Simulation summary

With transition-state theory on ωB97M-V//r2SCAN+rVV10, we obtain for 1-octanethiol adsorbed on a-SiO$_2$ with an OH site density of 4.1 sites/nm² (slab cell with a surface area of 2.90 nm²) (remark: not checked against measurements; one patch of a glass that a learned potential made; the slab has a lower form) an E$_a$(molecular desorption, 250 °C) in the Arrhenius rate law of 0.93 eV, a log10(k$_{des}$/s⁻¹) for molecular desorption at 150 °C of 7.3, a log10(k$_{des}$/s⁻¹) for molecular desorption at 250 °C of 9.4, a log10(k$_{des}$/s⁻¹) for molecular desorption at 350 °C of 10.9 and a log10(k$_{des}$/s⁻¹) for molecular desorption at 450 °C of 11.9. Calculations on Mo(CO)6 adsorbed on a full inhibitor layer of (dimethylamino)dimethyl(octyl)silane (bound by SiMe2(nOct)(NMe2) + H* → SiC10H23* + C2H7N; 2.7 per nm²), less one molecule per cell, on a-Al$_2$O$_3$ with an OH site density of 7.2 sites/nm² (slab cell with a surface area of 1.11 nm²) with transition-state theory on rev-vdW-DF2//r2SCAN+rVV10 (remark: not checked against measurements; one patch of a glass that a learned potential made; the slab has a lower form; with estimated vibrations) yield an E$_a$(molecular desorption, 250 °C) in the Arrhenius rate law of 0.39 eV, a log10(k$_{des}$/s⁻¹) for molecular desorption at 150 °C of 11.7 and a log10(k$_{des}$/s⁻¹) for molecular desorption at 250 °C of 12.6.